| Formula | Symmetry | Case | Theory | Remark | Result |
|---|---|---|---|---|---|
| Hf3Zr3Ir4Cu2 | C2/m | - | r2SCAN | - | crystallographic density D_x 13.59 g cm⁻³; average nearest-neighbor distance ⟨d_NN⟩ 2.814 Å; unit cell dimension a 9.139 Å; b lattice parameter 6.632 Å; lattice constant c 7.247 Å; lattice parameter β (conventional cell) 108.5 degrees |
| Th2N2Se | P-3m1 | sulfur substituting for selenium, 1 in 6 | HSE06 | doubtful: it includes the strain energy of another functional's geometry | ΔE_sub -0.19 eV |
| Co6Zn2CdSi3 | Cmmm | - | PBEsol | doubtful: it relaxed to a cell whose proportions differ from the given one's by over 8% | polycrystalline longitudinal sound velocity 6.239 km s⁻¹; transverse elastic wave velocity in the polycrystal 3.417 km s⁻¹; θ_D from the mean sound velocity 505.2 K |
| (010) WInO4 surface | Cmmm | 14.1 Å film | BEEF-vdW | - | work function Φ 4.74 eV |
| (110) Ag8In3 surface | C2/m | 7.4 Å film | r2SCAN | doubtful | DOS within ~0.2 eV of E_F 0.377 states/eV per atom |
| Li3AlGa2O6 | C2/m | - | PBEsol | - | bulk modulus K 138 GPa |
| (110) HfZrRuRh surface | F-43m | 6.9 Å film | r2SCAN+rVV10+SOC | doubtful: it includes the strain energy of another functional's geometry | surface formation energy 2.17 J/m² |
| Sc3Rh4Cu | R-3m | neutral rhodium antisite on the scandium site (8-fold site), 32-atom cell | HSE06 | - | DOS within ~0.4 eV of E_F 0.433 states/eV per atom |
| Sc5SbSe4 | C2/m | chlorine substituting for selenium (site 1 of 2), 1 in 12 | OFR2 | doubtful: it includes the strain energy of another functional's geometry | ΔE_sub 0.94 eV |
| (100) HgZn4Te5 surface | Imm2 | 8.7 Å film | LDA | - | conduction band minimum below the vacuum level 3.70 eV |
| (100) Fe2Pt2Ni3 surface | C2/m | 8.1 Å film | r2SCAN | - | work function Φ 4.58 eV |
| (11-20) MgHfAs2 surface | R3m | 9.5 Å film | PET-OMAD-S (machine-learned potential) | - | surface formation energy 1.06 J/m² |
| PbMgAsO4Cl | C2/c | - | SevenNet-l3i5 (machine-learned potential) | - | max. Γ phonon freq. (computed cell) 737.7 1/cm |
| Mg2CuGaS4 | I-42m | cadmium substituting for copper, 1 in 5 | HSE06 | - | calculated max. energy gap near E_F 2.622 eV; calculated energy gap between occupied and unoccupied states 0.000 eV |
| (100) Pd3Zn2O8 surface | C2/m | 9.4 Å film | PBEsol | - | VBM depth below vacuum 6.80 eV |
| (100) Hf2IrCo2 surface | P4/mbm | 9.9 Å film | HSE06 | doubtful | DOS within ~0.2 eV of E_F 0.405 states/eV per atom |
| Mg5Au3 | I4/mcm | - | r2SCAN | - | unit cell dimension a 10.60 Å; lattice constant c 5.338 Å; crystallographic density D_x 7.894 g cm⁻³; average nearest-neighbor distance ⟨d_NN⟩ 2.762 Å; smallest interatomic separation 2.669 Å |
| RhTeBr | - | 2D sheet | PBEsol | - | conduction band minimum below the vacuum level 4.32 eV |
| Sc4SeS3 | P63/mmc | neutral vacant scandium site (next to 3 S and 3 Se), 48-atom cell | r2SCAN-L | - | DOS within ~0.4 eV of E_F 0.475 states/eV per atom |
| Sc3Ru2In3 | P-62m | cadmium substituting for indium, 1 in 9 | mTASK | - | DOS within ~0.4 eV of E_F 0.568 states/eV per atom |
| YbPdBi | F-43m | (110) surface, 11.7 Å film | v2-sregTM | doubtful | DOS within ~0.2 eV of E_F 0.689 states/eV per atom |
| HfCr6P4 | P-6m2 | antimony substituting for phosphorus (6-fold site), 1 in 12 | PET-OMat-S (machine-learned potential) | - | ΔE_sub 2.71 eV |
| Pd5BiSe2 | - | antimony substituting for bismuth in a sheet, 1 in 4 | HSE06 | - | DOS within ~0.4 eV of E_F 0.302 states/eV per atom |
| (010) La2PdCu surface | Amm2 | 3.9 Å film | PET-OMat-S (machine-learned potential) | - | surface formation energy 0.80 J/m² |